First-principles data

| compound | method | d(Ta–H) at the transition state for the bond being cleaved [Å] | ν‡ (magnitude of the imaginary frequency, fixed slab) [cm-1] | Bader charge on the adsorbate in the transition state (net) [e] | ZPE correction to Ea,fwd [eV] |
|---|---|---|---|---|---|
| reaction TaH3(Cp)* → TaH2(Cp)* + H* on N-terminated ε-TaN(10-11) | rev-vdW-DF2 | 2.80 | 608 | -0.06 | -0.10 |